Simulation summary

La2Co4AlGe3 (P-4m2, No. 115) by DFT (r2SCAN) => shortest Co–Ge bond length 2.43 angstrom, shortest Co–Al bond length 2.45 angstrom, shortest La–Co bond length 3.16 angstrom
spinel CuIn5S8 by DFT (r2SCAN) => electron effective mass mn* (density of states) 0.13 m_0, effective density of states for electrons at T = 300 K 1.2e+18 cm⁻³, energy of the next conduction band above the lowest one 0.85 eV, mh* 1.9 m_0, density of states effective mass of holes 11 m_0, valence band effective density of states Nv at 300 K 8.9e+20 cm⁻³